DFT results

crystal & case & method & remark & activation energy from the adsorbed state [eV] & E(TS) − E(separated reactants) [eV] & reverse barrier from the adsorbed products [eV] & largest energy rise from any state to any later state along the reaction coordinate, including product desorption [eV] \\
\hline
α-cristobalite SiO$_2$(101) at a hydroxyl coverage of 4.9 nm⁻² (one OH per silanol Si) & reaction Zn-O-H* + ZnEt2 → Zn-O-ZnEt* + C2H6 (next cycle's ligand exchange; following O-H* + ZnMe2 → O-ZnMe* + CH4 and then O-ZnMe* + H2O → O-Zn(OH)* + CH4; the grafted Zn is bonded to one O and one OH of the surface), cell area 1.63 nm² & rev-vdW-DF2//r²SCAN+rVV10 & r2SCAN+rVV10 missed its lab check on barriers; a barrierless path may exist; the reference surface relaxed to a lower form & 1.08 & 0.51 & 1.60 & 1.08 \\